We ran rev-vdW-DF2 on Pt(CH2) adsorbed on Si-terminated PtSi(011) (axes b < a < c) and found that its shortest bond from adsorbate Pt to surface Si is 2.48 Å, its shortest bond from adsorbate Pt to surface Pt is 2.77 Å, its shortest bond from adsorbate C to surface Si is 1.88 Å, its Pt-C bond length within the adsorbate is 2.15 Å and its C-H bond length within the adsorbate is 1.10 Å.